{"compound": "amorphous-phase MgAl2O4", "system": "one He atom, at one cell's bottleneck, in a ring of 3 Al, 1 Mg and 4 O atoms, centred 1.79 Å from the nearest atom of the undisturbed glass, closest contact He to Al 1.87 Å", "method": "transition-state theory on r²SCAN+rVV10", "remark": "not checked against measurements; a learned potential made the glass; uncertain by an order of magnitude or more; a real film may be far more permeable", "log10 of the permeability in mol/(m s Pa) (that cell's, dilute gas, 25 °C)": -43.4, "log10 of the permeability in mol/(m s Pa) (that cell's, dilute gas, 200 °C)": -32.4, "log10 of the permeability in mol/(m s Pa) (that cell's, dilute gas, 400 °C)": -26.8}
{"compound": "amorphous-phase SnO2", "system": "one triplet O2 molecule, at one cell's bottleneck, in a ring of 6 Sn and 6 O atoms, centred 1.28 Å from the nearest atom of the undisturbed glass, closest contact O to O 2.15 Å", "method": "transition-state theory on r²SCAN+rVV10", "remark": "not checked against measurements; a learned potential made the glass; bonds of the glass change; the search can miss sites where the gas takes an electron or reacts; a lower path may be missing; the top is approximate, as no saddle converged; uncertain by an order of magnitude or more; a real film may be far more permeable", "log10 of the permeability in mol/(m s Pa) (that cell's, dilute gas, 25 °C)": -86.4, "log10 of the permeability in mol/(m s Pa) (that cell's, dilute gas, 200 °C)": -60.4, "log10 of the permeability in mol/(m s Pa) (that cell's, dilute gas, 400 °C)": -47.1}
{"compound": "non-crystalline SiOₓ of composition x = 1.75 (Si40O70 cell)", "system": "one triplet O2 molecule", "method": "transition-state theory on rev-vdW-DF2 on r²SCAN+rVV10 geometries", "remark": "not checked against measurements; the glass is a bond-switching model; the search can miss sites where the gas takes an electron or reacts; uncertain by an order of magnitude or more; a real film may be far more permeable", "log10 of the permeability in mol/(m s Pa) (dilute gas, 200 °C, median over 5 cells)": -24.6, "log10 of the permeability in mol/(m s Pa) (dilute gas, 400 °C, median over 5 cells)": -21.7, "log10 of the permeability in mol/(m s Pa) (dilute gas, 900 °C, median over 5 cells)": -18.7}
{"compound": "hydrogenated amorphous silicon (a-Si:H) containing 10% hydrogen (H12Si108 supercell)", "system": "one Kr atom", "method": "transition-state theory on PBE0-D3(BJ) on r²SCAN+rVV10 geometries", "remark": "not checked against measurements; a learned potential made the glass; uncertain by an order of magnitude or more; a real film may be far more permeable; in some cells a lower path may be missing", "log10 of the permeability in mol/(m s Pa) (dilute gas, 25 °C, median over 5 cells)": -91.0, "log10 of the permeability in mol/(m s Pa) (dilute gas, 200 °C, median over 5 cells)": -62.7, "log10 of the permeability in mol/(m s Pa) (dilute gas, 400 °C, median over 5 cells)": -48.4}